Computed values

F/a-HfO2 at 6.7 F atoms nm⁻², surface Hf atom (bonded to 6 O, and to F of the adsorbate; 4.0 Å below the adsorbate-free surface's top heavy atom) beside reacted ClF3 (split into ClF2 (on Hf) and F (on Hf)), at a coverage of 0.84/nm²; PBEsol ΔSCF on r2SCAN+rVV10 geometries (remark: its lab check passed, but had no case like this; one small patch, and a learned potential made the glass; the surface is metastable, as it has a lower form; other products may be lower; less sure for a transition metal in a compound); EB(Hf 4f7/2) − EB(substrate Hf 4f7/2): 0.00 eV
wurtzite ZnO with Li on 8.33% of the cation sites and Y on 8.33% of the cation sites, stress-free, one quasi-random Zn40Li4Y4O48 cell; PBEsol (remark: not checked against measurements); thickness-extensional coupling factor squared, k_t²: 11.7 %
diamond-cubic Ge (Fd-3m), vacancy of Ge next to interstitial F, at the measured lattice, charge -1, spin 1, about Cs symmetry, nucleus: Ge with 4 Ge at 2.45 Å, 2.45 Å from the atom with the most spin, mean of 2 alike; HSE06 (remark: the ground state is unsure; probably depends on the cell's size; the isotropic part lacks core polarization); principal HFCC A(⁷³Ge), smallest in magnitude: -4.19 MHz; ⁷³Ge principal hyperfine coupling constant of intermediate magnitude: -4.60 MHz; principal component of A(⁷³Ge) with the largest absolute value: -7.84 MHz
uncoated rutile-phase SnO2(110), ordered monolayer of the alcohol C10H5F17O (R-OH → RO* + H*, R = 1H,1H,2H,2H-perfluorodecyl, H* on a surface anion), 3.11 molecules per square nanometre, with 2 in the computational cell; optB88-vdW on rev-vdW-DF2 geometries (remark: this kind of calculation missed its lab check; sensitive to the slab's thickness; such changes were mostly too negative); ΔΦ (vacuum level shift, no band bending): 0.09 eV
gas-phase addition MoO2(acac)2 + BCl3 → MoO(BCl2O)(acac)2Cl, acac: acetylacetonate; r2SCAN-D4//ωB97X-D3(BJ) (remark: not checked against measurements); H(TS) − ΣH(isolated starting reactants) at 298 K for step 1 of 2 on the singlet path: -21.6 kJ/mol
substrate-free Hf0.5Zr0.5O2 film 6 cation layers thick, cut parallel to the (101) plane of the tetragonal P42/nmc crystal, indexed on a 3.6 × 3.6 × 5.2 Å cell, Hf and Zr in alternate planes, with 2 H2O taken up on each face, doped with 1 La for Hf and 1 interstitial H per 45 Å² cell, dopants in the middle layers; r2SCAN+rVV10 (remark: not checked against measurements); average effective coordination number of La: 7.5; mean La bond distance: 2.443 Å; average Bader charge on the lanthanum atoms: 2.16 e; minimum La–H distance: 2.96 Å; mean change of the bond vectors well away from the dopants: 0.13 Å
polar orthorhombic (Pca21) ZrO2 with Ge on 6.25% of the cation sites and Ti on 6.25% of the cation sites, stress-free, one quasi-random Zr28Ge2Ti2O64 cell, single domain, axis 1 the long one and 3 along the polarization as counted from fluorite; r2SCAN (remark: not checked against measurements; the polar phase is strongly distorted; uncertain, as one strain is very soft); piezoelectric modulus d33: -4.9 pm/V; piezoelectric modulus d31: -9.9 pm/V; piezoelectric modulus d32: 0.1 pm/V; piezoelectric modulus d15: -14.4 pm/V; piezoelectric modulus d24: 18.0 pm/V
wurtzite Al0.67Sc0.33N carrying Hf on the cation sublattice at 8.33% site occupancy and C on the anion sublattice at 8.33% site occupancy, zero stress, one Al28Sc16Hf4C4N44 special quasirandom structure (SQS); r2SCAN (remark: the same calculation in r2SCAN+rVV10 missed its lab check); optical dielectric constant normal to the c-axis: 5.47; optical dielectric constant along the c-axis: 5.93
reaction Zr(Cp)* → Zr* + (Cp)* on Al-terminated D023-ZrAl3(110); rev-vdW-DF2 (remark: this method missed its lab check); activation energy from the adsorbed reactant: 2.55 eV
A-type La2O3, O–Ge complex (O_i–Ge_La), most stable geometry for each charge state; HSE06 (remark: the pair may not be bound; not checked against measurements); ε(+1/−1) − Ev: 1.69 eV; pressure coefficient of the (+1/-1) transition level relative to the valence band maximum: 25 meV/GPa; shift per unit pressure of the (+1/-1) trap depth measured from the conduction band edge, EC − ET: -20 meV/GPa
aqueous cleavage of the Si-O bond of Si(C6H5)(OH)2-OSiH3 (a cluster model of a low-k film or a silane's monolayer) by HF2⁻, 3 additional explicit H₂O, etchant at 1 mol L⁻¹, alternative pathway (associative) rather than the lowest found; r2SCAN-D4/SMD//B3LYP-D4 (remark: this method missed its lab check); Gibbs free energy barrier at 25 °C (largest rise from the reactants or any preceding minimum): 45.3 kJ/mol
HfF4(100) facet, ligand transfer F* + WCl6 → Cl* + WFCl5, which hands Cl to a top Hf atom (originally bonded to 6 F), simulation cell with a 1.52 nm² cross-section parallel to the surface; RPBE//r2SCAN+rVV10 (remark: not checked against measurements); energy of the most strongly bound state found relative to the separated reactants: 0.52 eV; energy change from the most tightly bound state found to the separated products: -0.42 eV
bixbyite In2O3 (Ia-3), Zr on In's site next to a vacancy of In, in its lowest form at each charge; DD-r2SCAN (remark: not checked against measurements); lowest principal value of the defect elastic dipole, q = -2, Fermi energy at the valence-band maximum (expansion positive): 4.2 eV; middle of the three eigenvalues of the elastic dipole P, charge state q = -2, Fermi level pinned at the VBM, P > 0 for expansion: 5.0 eV; elastic dipole tensor, max. principal value (q = -2, EF at VBM, > 0 for expansion): 10.8 eV
single Cr atom on suspended pristine single-layer 1H-WSe2, 6% biaxial tension applied; HSE06+rVV10 on r2SCAN+rVV10 geometries (remark: not checked against measurements; the top is a crossing of two electronic states); through-sheet diffusion barrier from the deepest site: 1.10 eV
clean (100) surface of TiN, Zn atom (bonded to 2 C, and to N of the surface) of intact adsorbed ZnMe2, at a coverage of 0.86/nm²; RPBE ΔSCF on r2SCAN+rVV10 geometries (remark: its lab check passed, but had no case like this; its calibration, in a metal, may not carry over); binding energy of the Zn 2p3/2 photoemission line (zero at the Fermi level, calibrated using one measured line): 1022.02 eV
amorphous In-Ga-Zn-O (In:Ga:Zn = 1:1:4), O atom (bonded to 1 In, 1 Ga and 1 Zn at 1.82 to 2.07 Å), pristine, quenched model 5; HSE06 on r2SCAN geometries (remark: such values missed their lab check; a learned potential made the glass); ¹⁷O NMR quadrupolar coupling parameter C_Q: 5.13 MHz